Q: What does r2SCAN meta-GGA give for the neutral point defect V_Se in LaCaAsSe in R3m, rhombohedral (relative to the pure elements, supercell of 28 atoms)?
A: The energy of formation is 4.97 eV.

Q: What does PET-OMat-S (machine-learned potential) give for the neutral point defect V_Se (next to 1 Hf and 2 Zr) in Zr3HfS4Se4 in P3m1, trigonal (relative to the pure elements, supercell of 36 atoms) (remark: doubtful: it includes the strain energy of another functional's geometry)?
A: The energy of formation is 2.12 eV.

Task: estimate the DFT (PBEsol) result for a neutral Al-on-Y antisite (next to 1 Al and 7 Zn) in Y6Zn5Al in Cmmm (36-atom cell, from the pure elements).
Answer: energy of formation 0.59 eV

Q: What does DFT-LDA give for the neutral point defect V_O (site 8 of 8) in Sn4Ca3SrO12 in Pm, monoclinic (relative to the pure elements, supercell of 40 atoms) (remark: doubtful: it includes the strain energy of another functional's geometry)?
A: The energy of formation is 4.68 eV.

Task: estimate the PET-OMat-S (machine-learned potential) result for a neutral Ir interstitial in IrAsTe in P21/c (24-atom cell, from the pure elements).
Answer: energy of formation 2.86 eV

Task: estimate the DFT (PBEsol) result for the neutral point defect Ti_Rh in Rh2TiSi in I4/mmm, tetragonal (relative to the pure elements, supercell of 32 atoms).
Answer: energy of formation 0.88 eV

Task: estimate the DFT (PBEsol) result for a neutral Au-on-Ga antisite in Ba5Au2Ga in I4/mcm (32-atom cell, from the pure elements).
Answer: energy of formation -0.69 eV

Q: What does MACE-MPA-0 (machine-learned potential) give for the neutral point defect V_Al (12-fold site) in Al7In6 in R-3m, rhombohedral (26-atom simulation cell, Al-rich chemical potentials)?
A: The energy of formation is 0.10 eV.

Task: estimate the DFT (PBEsol) result for the neutral point defect v_V in a sheet of VSe2 (vanadium diselenide) (36-atom simulation cell, V-rich chemical potentials).
Answer: energy of formation 3.76 eV

Q: What does r²SCAN+D3(BJ)-ATM give for a neutral In-on-Sb antisite (site 1 of 4) in In5AlAs2Sb4 in Pm (24-atom cell, from the pure elements) (remark: doubtful)?
A: The energy of formation is 1.61 eV.

Q: What does PET-MAD-S 1.6 (machine-learned potential) give for the neutral point defect Te_Se in Cd3PbSeTe3 in Pmm2, orthorhombic (relative to the pure elements, supercell of 32 atoms)?
A: The energy of formation is 0.39 eV.

Task: estimate the DFT (PBEsol) result for the neutral point defect V_Ta (site 1 of 3) in Mo8WTa3 in P1, triclinic (relative to the pure elements, supercell of 24 atoms).
Answer: energy of formation 4.30 eV

Q: What does SOGGA give for a neutral Pd vacancy (site 1 of 5) in Y3TaPd12 in P4/mmm (32-atom cell, from the pure elements) (remark: doubtful: it includes the strain energy of another functional's geometry)?
A: The energy of formation is 2.01 eV.

Q: What does DFT (PBEsol) give for the neutral point defect Cu_Si in Cu3Si (tricopper silicide) in Pmmn, orthorhombic (32-atom simulation cell, Si-rich chemical potentials)?
A: The energy of formation is 0.55 eV.

Task: estimate the r2SCAN meta-GGA result for the neutral point defect Sb_i in AlNb2Sb3 in P-4m2, tetragonal (relative to the pure elements, supercell of 24 atoms).
Answer: energy of formation 6.27 eV

Task: estimate the HSE06 hybrid DFT result for the neutral point defect V_Cu in Cu4PdMn in F-43m, cubic (relative to the pure elements, supercell of 24 atoms) (remark: doubtful: it includes the strain energy of another functional's geometry).
Answer: energy of formation 0.49 eV

Task: estimate the r²SCAN+SOC result for a neutral Y interstitial in Y5InSe4 in I4/m (30-atom cell, from the pure elements) (remark: doubtful: it includes the strain energy of another functional's geometry).
Answer: energy of formation 4.81 eV

Q: What does WC give for the neutral point defect V_Au in Zn3Au4Sc in P4/mmm, tetragonal (relative to the pure elements, supercell of 32 atoms) (remark: doubtful: it includes the strain energy of another functional's geometry)?
A: The energy of formation is 1.56 eV.

Q: What does r2SCAN meta-GGA give for the neutral point defect V_Sr (14-fold site) in IrSr5Ba4 in I4/mmm, tetragonal (relative to the pure elements, supercell of 30 atoms)?
A: The energy of formation is 1.46 eV.

Task: estimate the SevenNet-l3i5+D3(BJ) (machine-learned potential) result for the neutral point defect In_i in Al5InP6 in C222, orthorhombic (relative to the pure elements, supercell of 24 atoms).
Answer: energy of formation 3.17 eV

Q: What does PBEsol+D3(BJ) give for the neutral point defect H_i in defect chalcopyrite mercury thiogallate (relative to the pure elements, supercell of 35 atoms) (remark: doubtful: it includes the strain energy of another functional's geometry)?
A: The energy of formation is 1.33 eV.

Q: What does r2SCAN meta-GGA give for the neutral point defect V_K in Fe2LaKO6 in P4/mmm, tetragonal (relative to the pure elements, supercell of 40 atoms)?
A: The energy of formation is 4.25 eV.

Task: estimate the r2SCAN meta-GGA result for a neutral S vacancy (site 2 of 4) in a sheet of Hf3Ti2S4Se6 (30-atom cell, from the pure elements).
Answer: energy of formation 3.21 eV

Q: What does DFT (PBEsol) give for a neutral In vacancy (site 7 of 8) in In8P3AsSb4 in Pm (32-atom cell, from the pure elements)?
A: The energy of formation is 2.81 eV.

Task: estimate the MACE-MPA-0+D3(BJ) (machine-learned potential) result for the neutral point defect Zn_Mg (site 2 of 2) in Zn4Mg2S5Se in Cm, monoclinic (relative to the pure elements, supercell of 36 atoms).
Answer: energy of formation 1.30 eV

Task: estimate the r2SCAN meta-GGA result for a neutral Te vacancy (site 2 of 3) in CdZn3STe3 in Pm (32-atom cell, from the pure elements).
Answer: energy of formation 3.48 eV

Task: estimate the DFT (PBEsol) result for the neutral point defect Sn_Au in Sn3AuNa2 in P6_3/mmc, hexagonal (relative to the pure elements, supercell of 24 atoms).
Answer: energy of formation 0.99 eV

Q: What does DFT (PBEsol) give for the neutral point defect Sn_i in Sn2Zn2Ba3 in C2/m, monoclinic (relative to the pure elements, supercell of 28 atoms)?
A: The energy of formation is -0.48 eV.

Task: estimate the r2SCAN meta-GGA result for the neutral point defect V_Ta in Ta2Ba3O7 in I4/mmm, tetragonal (relative to the pure elements, supercell of 24 atoms).
Answer: energy of formation 4.42 eV

Task: estimate the DFT (PBEsol) result for the neutral point defect Mg_Mn in MnMgLi2F6 in R3, rhombohedral (relative to the pure elements, supercell of 40 atoms).
Answer: energy of formation -3.87 eV

Task: estimate the HSE06 hybrid DFT result for a neutral Ir vacancy (site 1 of 3) in Ti6Ir5 in Cmmm (33-atom cell, Ir-rich) (remark: doubtful: it includes the strain energy of another functional's geometry).
Answer: energy of formation 2.83 eV

Task: estimate the DFT (PBEsol) result for the neutral point defect Ga_In (site 4 of 4) in Ga3In4P6As in Cm, monoclinic (relative to the pure elements, supercell of 42 atoms).
Answer: energy of formation -0.43 eV